DFT results

Formula, Symmetry, Case, Theory, Remark, Isotropic component of the germanium-73 hyperfine tensor [MHz], ⁷³Ge dipolar hyperfine constant T (A∥ = a_iso + 2T) [MHz]
diamond-cubic Ge, Fd-3m, "Al on Ge's site next to N on Ge's site, at the measured lattice, charge -1, spin 1/2, about Cs symmetry, nucleus: Ge with 4 Ge at 2.45 Å, 6.2 Å from the atom with the most spin, mean of 2 alike", hybrid DFT (HSE06), this charge is never the stable one; the isotropic part lacks core polarization, -9.56, -1.08
rutile GeO₂, P4₂/mnm, "Cu replacing Ge, charge -2, spin 1/2, about C2h symmetry, nucleus: Ge with 6 O at 1.79 to 1.93 Å, 3.44 Å from the atom with the most spin, mean of 4 alike", hybrid DFT (HSE06), the isotropic part lacks core polarization, 0.93, -0.06
zincblende SiGe, -, "Ta replacing Si, an ordered alloy, charge 0, spin 1/2, about D2d symmetry, nucleus: Ge with 4 Si at 2.40 Å, 8.21 Å from the atom with the most spin, mean of 8 alike", PBEsol on HSE06 geometries, the isotropic part lacks core polarization, -1.10, -0.04